First-principles data

## NaY14Ga3S12 (Cm), (301) surface
DFT-r2SCAN results
remark: on the second side of (301), N next to Y, H to Ga and Y
DFT-r2SCAN reaction barrier for NH₃ dissociation from the adsorbed molecular precursor: 0.91 eV
r²SCAN transition state energy for dissociative chemisorption of NH₃: -0.08 eV
r2SCAN final-state (FS) energy of NH₃ split into neighbouring adsorbates: -1.03 eV

## AlInAu₂Th (Pnma), (001) face
DFT-r2SCAN results
remark: on (001), N next to Th, H to Au and Th
DFT-r2SCAN reaction barrier for NH₃ dissociation from the adsorbed molecular precursor: 0.75 eV
r2SCAN final-state (FS) energy of NH₃ split into neighbouring adsorbates: -1.63 eV
r²SCAN transition state energy for dissociative chemisorption of NH₃: -0.48 eV